First-principles data

polar orthorhombic ZrO<sub>2</sub> (space group Pca2_1) with 12.5% of the cations replaced by La and 12.5% by Ta, 0 GPa, one Zr<sub>24</sub>La<sub>4</sub>Ta<sub>4</sub>O<sub>64</sub> quasirandom supercell, spatially uniform +P to −P switching, tetragonal pathway | r2SCAN+rVV10 (remark: the polar phase is strongly distorted) | average anion displacement relative to the cations 0.429 angstrom | mean effective charge of an anion over its switching displacement -1.98 e
hydrogenated amorphous silicon nitride (SiN:H) with 20% H (modelled as Si44N62H26), reaction Si-H + CH3OH → Si-OCH3 + H2 of one molecule with one Si-H bond, at one 1.47 Å bond picked as typical, with the attacked Si bonded to H at 1.47, N at 1.69, N at 1.70 and N at 1.71 Å, and the leaving H to 1 Si | transition-state theory on r2SCAN+rVV10 (remark: not checked against measurements; the glass is a bond-switching model; no tunnelling or back reaction) | log10 of the pre-exponential factor in s⁻¹ at 900 °C, including the zero-point contribution 11.3
the reaction O2* → 2 O* on Ir(111) precovered with 2.9 CH2CHCH2 per nm², 1.03 nm² cell | optB88-vdW//rev-vdW-DF2 (remark: the same calculation in rev-vdW-DF2 missed its lab check on clean surfaces' barriers) | activation energy from the adsorbed reactant 0.05 eV | reverse barrier referenced to the products adsorbed separately 2.37 eV | transition-state destabilization relative to the clean surface, both energies referenced to the gas (positive = less stable) -0.29 eV
gas-phase reaction cod → cyclo[CCH2CH2CHCHCH2CH2CH] + H, cod: 1,5-cyclooctadiene | r2SCAN-D4//PBE0-D3(BJ) (remark: not checked against measurements) | enthalpy of reaction at 298 K 409.5 kJ mol⁻¹